Compound & Symmetry & Case & Method & Remark & Result \\
\hline
Ca2CuAu & Cmmm & - & r2SCAN & - & compression modulus 48 GPa \\
Zr$_2$Ta$_3$WC$_6$ & P$\bar{3}$m1, No. 164 & neutral O interstitial defect ($\mathrm{O_{i}}$), supercell size: 36 atoms, reference: pure elements & AM05 & doubtful: it includes the strain energy of another functional's geometry & energy of formation 1.1 eV \\
V$_2$Cr$_2$GaSe$_8$ & Imm2, No. 44 & neutral Cr vacancy ($\mathrm{Vac_{Cr}}$), 26-atom simulation cell & r2SCAN & - & average outward breathing displacement of the defect's nearest neighbours 0.023 Å; largest displacement magnitude among host-lattice atoms 0.183 Å \\
(110)-oriented Ta$_5$W$_4$Al surface & P4/mmm, No. 123 & slab thickness = 6.9 Å & HSE06 & - & calculated band gap 0.0 eV \\